Calculated properties

PBE0-D3(BJ)//ωB97X-D3(BJ) gives gaseous FeCpEt(CO)2⁻ (doublet, anion of: dicarbonyl(cyclopentadienyl)(ethyl)iron) a ΔE<sub>el</sub>(doublet → quartet) of 0.21 eV.